Cs2TiP2 (space group Ibam), neutral Cs vacancy, 30-atom cell by r2SCAN -> mean outward NN displacement Δr around the defect -0.067 Å, maximum host-atom displacement 0.503 Å